Simulation summary

Within optB88-vdW//rev-vdW-DF2, the reaction Rh(EtCp)(cod)* → Rh(cyclo[CH2CH2CHCHCH2CHCHCH])(EtCp)* + H* on Rh(111) precovered with 7.6 O per nm² (1.57 nm² cell, cod: 1,5-cyclooctadiene) (remark: the same calculation in rev-vdW-DF2 missed its lab check on clean surfaces' barriers; includes a transfer of charge that depends on the cell, and is probably overstated; the layer has a lower arrangement that the search missed; the layer rearranges into a higher form than its reference, and a lower one may exist; the search may have missed a lower arrangement of the layer) is found to have an activation barrier from the adsorbed reactant of 1.09 eV.
The bound P–vacancy pair, with the vacancy on the Si site, in TiSi (Pnma) (P uptake from PH3 with H2 evolution, at a site bordered by 2 Si and 7 Ti, counting the cost of creating the vacancy by moving one Si to its elemental phase) was studied in RPBE on rescaled r2SCAN geometries (remark: not checked against measurements), where its solution energy (without zero-point energy) equals -0.22 eV and its solution energy (with zero-point energy from r2SCAN) equals -0.39 eV.
Within r2SCAN on r2SCAN+rVV10 geometries, a Mo atom (in Cl4Mo; bonded to 4 Cl, and to 4 Pd of the surface) of the adsorbed product of the step MoCl5 → MoCl4* + Cl* on adsorbate-free Pd (111) facet (adsorbate coverage of 0.95 per nm²) (remark: may be in another magnetic state; the product may have lower forms) is found to have a Bader charge of Mo (ground state) of 1.51 e and a local spin moment of Mo (ground state) of -0.01 μB.
Within ωB97X-D3(BJ), the gas-phase ligand exchange SiH2I2 + SiF4 → SiHFI2 + SiHF3 is found to have a Si-F distance (new bond in the first product) of 1.59 Å, a Si-F Mayer bond order (new bond in the first product) of 1.15, a Hirshfeld charge on the Si in the first product of 0.33 e, a Si-H distance (new bond in the second product) of 1.46 Å, a Si-H Mayer bond order (new bond in the second product) of 0.97 and a Hirshfeld charge on the Si in the second product of 0.61 e.
Within RPBE on rescaled r2SCAN geometries, an unsupported Ø 0.76 nm nanowire with [2-1-10] axial orientation, made of Al3Pd2 (P-3m1) (Al7Pd5 per period, 12 atoms in total) (remark: partly reconstructed from the ideal cut) is found to have a density of states at the Fermi level of 0.451 states/(eV atom).
Within r2SCAN+rVV10, vacancy-compensated La-doped Pca2₁ HfO2, La on 6.25% of cation sites and vacancies on 1.56% of O sites ((111) film with εxx = εyy = -1% in the film plane, one Hf30La2O63 SQS supercell, homogeneous reversal via space group Pbcm, O atoms traversing the cation planes) (remark: this method missed its lab check; real films switch at far lower fields) is found to have an intrinsic coercive field from the path's steepest slope (forward) of 17.1 MV/cm and an intrinsic coercive field from the path's steepest slope (backward) of 16.8 MV/cm.
Within r²SCAN, CoSi2 (Fm-3m) (cubic fluorite, shear plane (110), shear direction [001], all other σij = 0) (remark: the structure may change to another form before the highest stress; past the first instability in r2SCAN) is found to have a distance between the Si-Si neighbours that the load stretches most (at 14.9% shear strain) of 2.914 Å, a distance between the Si-Si neighbours that the load stretches most (at 15.8% shear strain) of 2.930 Å, a distance between the Si-Si neighbours that the load stretches most (at 16.6% shear strain) of 2.946 Å, a distance between the Si-Si neighbours that the load stretches most (at 17.5% shear strain) of 2.960 Å, a distance between the Si-Si neighbours that the load stretches most (at 21% shear strain) of 3.011 Å and a distance between the Si-Si neighbours that the load stretches most (at 24.5% shear strain) of 3.065 Å.
Within r²SCAN, a Zn atom (with a share of the trapped electrons; neighbours O at 1.96, 2.07 and 2.26 Å; nearest metal Zn at 2.45 Å; 1.64 Å from the defect) at an O vacancy (charge 0; the missing O was bonded to 4 Zn; nearest metals Zn at 1.6 Å, Zn at 1.8 Å, Zn at 1.8 Å, Zn at 2.9 Å and Zn at 3.1 Å) in amorphous In-Ga-Zn-O (In:Ga:Zn = 1:3:6) (remark: such values missed their lab check; a learned potential made the glass) is found to have a quadrupole coupling C_Q of ⁶⁷Zn of 21.5 MHz and a field-gradient asymmetry η of 0.82.
The reaction Si3H8(g) → Si2H5* + SiH3* (dissociative adsorption; Si2H5 goes to the Ge rest atom and SiH3 to the Ge adatom) at an adatom and the nearest rest atom (bare Ge and bare Ge) on clean Ge(111)-2×2 adatom surface (1.66 nm² slab cell) was studied in r2SCAN+rVV10 (remark: not checked against measurements), where its adsorption energy before reaction (negative if bound) equals -0.46 eV and its reaction energy (from the separated reactants to the product) equals -1.43 eV.
Within r²SCAN, an O atom (bonded to 1 In, 1 Ga and 1 Zn; to 2 In, 1 Ga and 1 Zn without the defect; 3.77 Å from the defect) at interstitial H (charge -1; as a hydroxyl; nearest metals In at 2.4 Å, In at 2.7 Å, In at 2.7 Å, In at 3.0 Å and Ga at 3.2 Å) in amorphous In-Ga-Zn-O (In:Ga:Zn = 3:1:1) (remark: not checked against measurements; a learned potential made the glass; the structure isn't a minimum in HSE06; it may ionize in a larger cell; metals trap two of the electrons, and in HSE06 such forms are almost never as stable as charge +1; without the cell's charged background, about 0.2 eV higher per unit of positive charge; with the core hole its sign may differ) is found to have an initial-state O 1s binding-energy shift (relative to its element's mean in the defect-free film) of -0.40 eV and an initial-state O 1s binding-energy shift (relative to the same atom without the defect) of -0.60 eV.
An ordered monolayer of the alkyne C12H5F17 (R-C≡CH → RCC* + ½ H2, R = 1H,1H,2H,2H-perfluorodecyl) on bare Ta(110) (3.26 molecules per nm², 1 per cell) was studied in optB88-vdW on rev-vdW-DF2 geometries (remark: this kind of calculation missed its lab check; such changes were mostly too negative; noisy by about 0.05 eV), where its change in work function on coating equals 0.58 eV.
a short-circuited Ru(0001)/ZrO2(111)/Ru(0001) capacitor with a polar Pca2_1 film (6 cation planes thick, hcp Ru strained to fit the film, abrupt single-domain model, polarization counted from cubic fluorite, with 1 O removed for each outermost cation at its top interface, at the bottom electrode) was studied in TASK on r2SCAN+rVV10 geometries (remark: the same calculation in r2SCAN+rVV10 missed its lab check; includes any change in the interface's bonding), where its change in the electron barrier on polarization switching (pointing away from the electrode minus toward it) equals -0.31 eV.
Cr substituting for Mo at a ⟨100⟩ edge dislocation in Mo (Im-3m) (⟨100⟩(011) slip system, dislocation line along ⟨011⟩, one defect every 8.9 Å along the dislocation) was studied in RPBE on PBEsol geometries (remark: the same calculation in r2SCAN missed its lab check in other metals), where its binding energy to the dislocation (positive if they attract) equals 0.99 eV.
the reaction Pt(CO)* → Pt* + CO* on Si-terminated PtSi(011) (axes b < a < c) precovered with 15.8 Si per nm² (1.58 nm² cell) was studied in harmonic transition-state theory on r2SCAN+rVV10//rev-vdW-DF2 (remark: the same calculation in rev-vdW-DF2 missed its lab check on clean surfaces' barriers; the surface itself rearranges; the search may have missed a lower arrangement of the layer), where its log10 of the forward rate constant in s⁻¹ (200 °C) equals -1.8, its log10 of the forward rate constant in s⁻¹ (300 °C) equals 1.0, its log10 of the forward rate constant in s⁻¹ (400 °C) equals 2.9 and its log10 of the backward rate constant in s⁻¹ (300 °C, per site at unit coverages) equals 6.6.
Within r²SCAN, an O atom (bonded to 1 In, 1 Ga and 2 Zn; 3.50 Å from the defect) at interstitial H (charge -1; as H on metal; nearest metals In at 1.8 Å, In at 1.9 Å, Zn at 2.8 Å, Ga at 2.9 Å and Zn at 3.2 Å) in amorphous In-Ga-Zn-O (In:Ga:Zn = 5:1:3) (remark: not checked against measurements; a learned potential made the glass; usually not the lowest form at this charge; without the cell's charged background, about 0.2 eV higher per unit of positive charge; with the core hole its sign may differ) is found to have an initial-state O 1s binding-energy shift (relative to its element's mean in the defect-free film) of -0.20 eV and an initial-state O 1s binding-energy shift (relative to the same atom without the defect) of -0.01 eV.
Within r2SCAN+rVV10, a w-Al0.67Sc0.33N(0001) capacitor (W(110) electrodes, shorted, V = 0) (8 cation planes thick, ordered alloy with zigzag chains of the rarer cation, bcc W strained to fit the film, abrupt single-domain model, with 2/3 N added for each outermost cation at its top interface, polarized away from the top interface) (remark: not checked against measurements; an electrode reconstructed) is found to have a shift of the top interface's electron barrier from the stoichiometric interface's of 0.92 eV.
wurtzite-type AlN with magnesium substituted on 16.7% and tin on 16.7% of the cation sites (0 GPa, one Al32Mg8Sn8N48 quasirandom supercell, lowest of the unconstrained ferroelectric switching paths found, 48 formula units) was studied in r2SCAN+rVV10 (remark: not checked against measurements), where its switching barrier equals 74.4 meV per formula unit.
Within HSE, H interstitial near the o-HfO2(100)/a-SiO2 interface (depth of 1.0 Å in amorphous SiO2 from interface 2, 1 O neighbor(s) in charge state +1, 1 Hf and 1 Si neighbor(s) in charge state -1) (remark: one site in one model; a metastable level; the H stays a proton, with its electrons on the stack's own atoms; this method missed its lab check) is found to have a transition level above valence band of orthorhombic HfO2 (+1/0) of 5.50 eV, a transition level below conduction band of orthorhombic HfO2 (+1/0) of 0.53 eV, a transition level above valence band of amorphous SiO2 (+1/0) of 5.94 eV, a transition level below conduction band of amorphous SiO2 (+1/0) of 1.53 eV, a transition level above valence band of orthorhombic HfO2 (0/-1) of 3.58 eV and a transition level below conduction band of orthorhombic HfO2 (0/-1) of 2.45 eV.
Within HSE, the Al–Te complex (Al_Si–Te_Si) in Si (charge 0, spin 1/2, about C3v symmetry, nucleus: Si with 4 Si at 2.35 to 2.36 Å, 5.76 Å from the atom with the most spin, mean of 6 alike) (remark: the cell is far too small for this state) is found to have a net spin on the atom (in its Voronoi cell) of 0.007 electrons, a net s spin on the atom (in its PAW sphere) of 0.002 electrons and a net p spin on the atom (in its PAW sphere) of 0.001 electrons.
Within ωB97X-D3(BJ), the entrance-channel complex of the gas-phase Ni(CH3O)Cl + CH3OH → Ni(CH3O)2 + HCl protolysis (triplet multiplicity) is found to have an entropy at 298 K and 1 bar relative to the separated reactants of -152.8 J/(mol K), a total Hirshfeld charge on the first reactant's atoms of -0.21 e and a net spin population on the first reactant's atoms of 1.95.
Within harmonic transition-state theory on optB88-vdW//rev-vdW-DF2, the reaction SiH3I* → SiH2I* + H* on Ni/Si-terminated NiSi(010) (axes b < a < c) (remark: the same calculation in rev-vdW-DF2 missed its lab check on barriers; it probably has a faster way to split) is found to have a log10 of the forward rate constant in s⁻¹ (200 °C) of 12.7, a log10 of the forward rate constant in s⁻¹ (300 °C) of 12.8, a log10 of the forward rate constant in s⁻¹ (400 °C) of 12.9, a log10 of the backward rate constant in s⁻¹ (300 °C, per site at unit coverages) of 7.2 and a log10 of the reaction probability per collision from the gas (300 °C) of 0.0.
Within HSE, Pt on Si's site in 3C-SiC (F-43m) (3C polytype, charge +1, spin 1/2, about C1 symmetry, nucleus: Pt with 4 C at 2.01 to 2.03 Å, part of the defect and with the most spin) (remark: transition-metal guests' couplings missed their lab check; much of the isotropic part may be the PAW potential's error; the orbital term is left out, and may be large) is found to have an isotropic ¹⁹⁵Pt hyperfine coupling a of -575 MHz.
The B–vacancy complex (B_Ga–V_Ga) in GaAs (charge -2, spin 1/2, about Cs symmetry, nucleus: As with 4 Ga at 2.45 to 2.48 Å, 3.97 Å from the atom with the most spin, mean of 2 alike) was studied in HSE (remark: the isotropic part lacks core polarization; in a test radical the isotropic part was over 25% off the all-electron value), where its principal ⁷⁵As hyperfine value (smallest in size) equals 7.41 MHz, its principal ⁷⁵As hyperfine value (middle in size) equals 8.43 MHz and its principal ⁷⁵As hyperfine value (largest in size) equals 58.1 MHz.
Within HSE, H_i defect near the interface of nitrided SiO2 on the (11-20) face of 4H-SiC (depth of 2.1 Å in amorphous SiO2 from interface 1, 1 N neighbor(s) in charge state +1, 1 Si neighbor(s) in charge state -1) (remark: one site in one model; its depth differs with its charge) is found to have a net spin moment (charge state +1) of 0.00 μB, a length of the H atom's shortest bond, to N (charge state +1) of 1.032 Å and an intrinsic atomic orbital (IAO) charge of the H atom (charge state +1) of 0.32 e.
zirconium at the coincidence-lattice interface of molybdenum (110) with the nitrogen-terminated (111) face of TiN (0.98 nm² of interface per solute atom, surface cell ratio 14:13, relative rotation 0.8°, residual TiN strain 0.2% / -2.7%) was studied in r²SCAN (remark: this method missed its lab check; an idealized interface, with no sites tried inside the TiN; the fracture surfaces are metastable), where its Rice-Wang change in the work of separation per solute atom (negative if embrittling) (solute on the Mo fracture surface) equals 0.28 eV and its change in the work of separation per area (solute on the Mo fracture surface) equals 0.05 J/m².
An O atom (neighbours Ga at 1.83 Å (which has 4 O), Ga at 1.86 Å (4 O), In at 2.27 Å (5 O); 3.31 Å from the defect) at an O vacancy (charge 0; the missing O was bonded to 3 Ga; nearest metals Ga at 1.7 Å, Ga at 2.2 Å, Ga at 2.2 Å, Ga at 3.4 Å and Ga at 3.5 Å) in amorphous In-Ga oxide (In:Ga = 1:5) (1 eV broadening, energy scale calibrated to ZnO's measured peak) was studied in r2SCAN with a full core hole (remark: not checked against measurements; a learned potential made the glass; includes a lasting rearrangement of the glass), where its peak cross-section of the O K-edge absorption (1st of 4 peaks) equals 1.16 Mb, its peak cross-section of the O K-edge absorption (2nd of 4 peaks) equals 0.80 Mb, its peak cross-section of the O K-edge absorption (3rd of 4 peaks) equals 0.75 Mb and its peak cross-section of the O K-edge absorption (4th of 4 peaks) equals 0.44 Mb.
Within r2SCAN+rVV10 on r2SCAN geometries, Zr interstitial in a-Si3N4 (EF at midgap) (remark: not checked against measurements; a learned potential made the glass; no lower charge was tried; the guest binds to a flaw of the glass in some cells) is found to have a most stable charge state of 0.00 e.
Within r2SCAN+rVV10, monoclinic HfO2, space group P21/c, doped with yttrium (12.5% of cation sites) and containing 3.12% compensating oxygen vacancies (coherent with the (001) plane of the polar phase at +2% biaxial strain, in its own most stable orientation, one SQS supercell (Hf28Y4O62)) is found to have a mean Born effective charge of Y of 3.91 e, a mean Born effective charge of Hf of 5.07 e and a mean Born effective charge of O of -2.54 e.
The recoil ejection of O from the surface of α-quartz SiO2(10-10) with 7.6 vicinal silanols per nm² (O atom 1.12 Å below the topmost atom, with 2 O-Si bonds to the surface, recoil along the outward surface normal, 1.31 nm² cell, 0 K) was studied in r2SCAN molecular dynamics (remark: not checked against measurements), where its threshold recoil energy equals 11.9 eV and its ratio of the threshold recoil energy to the frozen-atom removal energy equals 1.25.
Within ωB97M-V/SMD//B3LYP-D4, neutral W–O bond hydrolysis in WO2(OH)–OWO2OH (WO3 cluster model) in water (no added explicit waters, c(etchant) = 1 mol dm⁻³, via hydrolysis) (remark: this method missed its lab check; includes the metal's uptake of water; the metal may hold too few waters; forms with a further bridge, which can be much lower, were left out) is found to have an electronic energy of the reactant complex relative to the separated reactants of -41.4 kJ/mol, an electronic energy of the transition state relative to the separated reactants (W-O breaks) of -12.8 kJ/mol and an electronic energy of the product complex relative to the separated reactants of -16.0 kJ/mol.
Within rev-vdW-DF2 on r2SCAN+rVV10 geometries, the reaction Al-O + H2 → Al-H + H-O of one molecule with one Al-O bond in Al2SiO5 with an amorphous structure (single site chosen for a low-energy TS and product: bond length 1.7 Å, Al under attack bound to 4 O, departing O bound to 2 Al with a bond angle of 126°) (remark: the same calculation in r2SCAN+rVV10 missed its lab check on reaction energies; a learned potential made the glass; the search is unsure in glasses with a metal; the attacked bond doesn't fully break) is found to have a reaction energy (from the free gas and the empty glass, negative if favourable) of 0.34 eV.
An O atom (bonded to 3 In and 1 Zn; 2.74 Å from the defect) at an O vacancy with one H 2.5 Å away (charge -1; as H on metal; the missing O was bonded to 4 In; the metals nearest to the vacant site are In at 1.6 Å, In at 1.9 Å, In at 2.4 Å, In at 2.6 Å and Zn at 3.6 Å) in amorphous In-Zn oxide (In:Zn = 2:1) was studied in HSE06 on r2SCAN geometries (remark: such values missed their lab check; a learned potential made the glass; it may ionize in a larger cell; metals trap two of the electrons, and in HSE06 such forms are almost never as stable as charge +1), where its quadrupole coupling C_Q of ¹⁷O equals -3.19 MHz.